First-principles data

Formula; Space group; Case; Method; Remark; Result
Zr3Pd2Zn7; C2/m, no. 12; W_Zr (15-fold site), site fraction 1/9; r²SCAN; -; "a-axis lattice constant 8.901 Å; cell length b 5.140 Å; unit cell dimension c 8.869 Å; doped-site bond distance d_avg, averaged over the 15 nearest neighbours 2.980 Å; per-atom volume change ΔV/V0 -1.366 %"
MnCo2; Cmcm, no. 63; (010)-oriented surface, 12.7 Å thick layer; r²SCAN; doubtful; net magnetic moment μ 2.2 μB per atom
Ta4WTe10; Cm, no. 8; Bi_Te (site 5 of 10), site fraction 1/30; r2SCAN+rVV10; -; N(E) within ~0.4 eV of EF 0.567 states/eV per atom
Sr2Pd3AsP2; Immm, no. 71; neutral Sr_Pd (site 1 of 4), calculated in a cell of 32 atoms; r²SCAN; -; N(E) within ~0.4 eV of EF 0.313 states/eV per atom